Calculated properties

Compound & Symmetry & Functional & Result \\
\hline
Ba6MgZnSe8 & R32 & r2SCAN+rVV10 & hole mass (harmonic mean over directions) 0.612 m_e \\
RuPdAs & F-43m & hybrid DFT (HSE06) & theoretical band gap 0.00 eV \\